First-principles data

Task: estimate the DFT (PBEsol) result for Mg2Ta2O7 (C2/m) (-1.5% uniaxial strain along [100]).
Answer: electron effective mass 1.74 m_e

Q: What does rSCAN give for SnZrSe2S2 (P-4, No. 81) (under 6 GPa pressure)?
A: The electron effective mass is 0.51 m_e.